First-principles data

| Compound | Space group | System | Theory | Remark | Result | measured |
|---|---|---|---|---|---|---|
| FeSe | - | two-dimensional crystal | MACE-MPA-0 (machine-learned potential) | - | lowest q = 0 optical phonon frequency ν_opt (minus sign if imaginary) 106.2 1/cm | - |
| Ta₃VC₄ | P2₁/m, no. 11 | biaxially strained by -2% in the (001) plane | PET-OMAD-S (machine-learned potential) | - | ΔE vs. the undeformed cell 13.11 meV atom⁻¹; direction-averaged in-plane stress σip (positive for tension) -10.32 GPa | - |
| CuGaTe₂ | - | two-dimensional crystal | PBE+SOC | doubtful | electron work function 5.06 eV | - |
| LiGd₂Ge₂Si | Pnnm, no. 58 | - | PBE+U | - | maximum site-projected spin moment 6.980 Bohr magnetons | - |
| Tl₃TaSe₄ | I4̄3m, no. 217 | - | GW (G₀W₀@PBE) | - | calculated band-gap energy 2.75 eV | - |
| PtNiSi₂ | P2₁, no. 4 | under biaxial strain of +3% in the (001) plane, other dimensions fixed | PBEsol | - | average nearest-neighbor distance 2.371 Å; shortest Pt nearest-neighbour distance 2.422 Å; longest Pt bond length in the first coordination shell 2.935 Å | - |
| alpha-NaAlO₂ | R3̄m, no. 166 | uniaxial [11̄00] strain of -1% | PBE | - | low-frequency dielectric constant 8.7 | - |
| Ir₂GeSi | P2₁/m, no. 11 | - | MACE-MPA-0 (machine-learned potential) | - | lowest q = 0 optical phonon frequency ν_opt (minus sign if imaginary) 72.35 1/cm | - |
| CdHgZnS3 | P3m1 | - | r2SCAN | - | enthalpy of formation -0.62 eV atom⁻¹ | - |
| Si₂GeO₆ | C222, no. 21 | biaxially strained by -1.6% in the (001) plane | rigid-ion Morse (force field) | - | average volume per atom 14.7 Å^3/atom | - |
| Mg₆CdZnO₈ | P4/mmm, no. 123 | uniaxial [001] strain of -2% | PBEsol | doubtful | directional harmonic mean hole mass ⟨1/mh*⟩⁻¹ 0.649 mₑ | - |
| cubic perovskite LaAlO₃ | - | - | MS2 | - | enthalpy of formation -3.55 eV atom⁻¹ | LaAlO3 (perovskite, R-3c): formation enthalpy -1801.6 kJ/mol (298 K) |